Computed values

According to HISS+SOC, Ag2 As1 Li1 Te4 (I4̄, No. 82) has an average electron effective mass of 0.36 m_0.

At the r²SCAN level, Al2 Ge1 O4 (Ama2, No. 40) shows an average electron effective mass of 0.97 m_0.

At the LMBJ level, Ge1 Li1 Rh1 Ti1 (F4̄3m, No. 216) shows an average electron effective mass of 0.77 m_0.

At the TM level, InTlAl3Sb5 (Imm2) shows an average electron effective mass of 0.04 m_0.

At the GGA-PBEsol level, BiSeO (I4/mmm) (remark: doubtful: the gap is so narrow that the bands may be inverted) shows an average electron effective mass of 0.25 m_0.

At the GGA-PBEsol level, Ag4 S3 Te1 Ti1 (Cm, No. 8) (remark: doubtful) shows an average electron effective mass of 1.06 m_0.

According to LDA, Cd2 Cs1 K1 O1 Se2 (Cm, No. 8) has an average electron effective mass of 0.19 m_0.

At the r2SCAN+D4 level, Mg1 Rb2 Se4 Zn2 (C2/m, No. 12) shows an average electron effective mass of 0.22 m_0.

At the LDA level, Bi1 Br2 Ca4 P1 (P2/m, No. 10) shows an average electron effective mass of 0.23 m_0.

At the r²SCAN level, Al1 Cs1 Se3 (Cc, No. 9) shows an average electron effective mass of 1.47 m_0.

At the HSE level, Be4 Hg1 Se2 Te3 (R3m, No. 160) shows an average electron effective mass of 0.44 m_0.

At the LDA level, Pb1 Se5 Zn4 (Imm2, No. 44) shows an average electron effective mass of 0.64 m_0.

According to r²SCAN, H1 Na2 P1 S4 (Cm, No. 8) has an average electron effective mass of 0.94 m_0.

According to GGA-PBEsol, Br4 Cs2 I2 Mg1 Sr1 (I4/mmm, No. 139) has an average electron effective mass of 0.29 m_0.

At the r²SCAN level, B1 In3 P3 Sb1 (Amm2, No. 38) shows an average electron effective mass of 0.08 m_0.

At the PBEsol+D3(BJ) level, Cd3 Mg2 Se3 Te2 (R3m, No. 160) shows an average electron effective mass of 0.09 m_0.

At the WC level, ordered Mg₀.₇₅Zn₀.₂₅Se (I4̄2m, No. 121) shows an average electron effective mass of 0.16 m_0.

At the r²SCAN level, Al2TeSe4 (I4/m) shows an average electron effective mass of 0.72 m_0.

According to revTPSS, ordered ZnS₀.₆Te₀.₄ (I4̄m2, No. 119) has an average electron effective mass of 0.13 m_0.

At the TASK level, Ag1 Cu1 Si1 Te4 Zn1 (I4̄, No. 82) (remark: doubtful) shows an average electron effective mass of 0.32 m_0.

According to TASK, Hf2 S6 Si1 (P3̄1m, No. 162) has an average electron effective mass of 0.43 m_0.

According to HSE, As2 Ca1 Mg1 Na2 (P4̄m2, No. 115) has an average electron effective mass of 0.16 m_0.

At the GGA-PBEsol level, Li2SrTiO4 (I-42m) shows an average electron effective mass of 2.51 m_0.

At the GGA-PBEsol level, Pb1 Se2 Te2 Zn3 (Cm, No. 8) shows an average electron effective mass of 0.16 m_0.